DFT results

When GaEt3 adsorbed on fluorinated monoclinic ZrO2(-111), with 18.0 F per nm² (coverage 0.75 per nm², intact) is calculated with r²SCAN+rVV10 (remark: the surface is metastable, as it has a lower form), the shortest bond from adsorbate H to surface Zr is 2.48 Å, the largest change in Ga-C bond length on adsorption is 0.036 Å and the largest change in C-H bond length on adsorption is 0.011 Å.